Computed values

stannite-type HgCu2GeTe4 by r²SCAN => modulus of rigidity 22 GPa, Young's modulus E 59 GPa
Ti2HfC3 [No. 71] by r²SCAN => modulus of rigidity 187 GPa, Young's modulus E 451 GPa
SnAgY [No. 186] by r²SCAN+rVV10 => modulus of rigidity 48 GPa, Young's modulus E 120 GPa
Ga4Rh5Fe [No. 123] by r²SCAN+rVV10 => modulus of rigidity 86 GPa, Young's modulus E 228 GPa
NbZr3C4 [No. 12] by PBEsol => modulus of rigidity 189 GPa, Young's modulus E 455 GPa
YNi5 [P6/mmm] by r²SCAN => modulus of rigidity 79 GPa, Young's modulus E 204 GPa
Zr7MnO16 [No. 1] by r²SCAN => modulus of rigidity 89 GPa, Young's modulus E 235 GPa
Y6FeSb2 [P-62m] by r²SCAN+rVV10 => modulus of rigidity 33 GPa, Young's modulus E 84 GPa
Ba2Mg2P3 [C2/m] by r²SCAN+rVV10 => modulus of rigidity 35 GPa, Young's modulus E 85 GPa
Mn8NbHf3 [No. 156], non-spin-polarized by r²SCAN => modulus of rigidity 39.9 GPa, Young's modulus E 113 GPa
Sc4SbS3 [P63/mmc] by r²SCAN+rVV10 => modulus of rigidity 59 GPa, Young's modulus E 147 GPa
Th5Si4 [No. 92] by r²SCAN => modulus of rigidity 38 GPa, Young's modulus E 101 GPa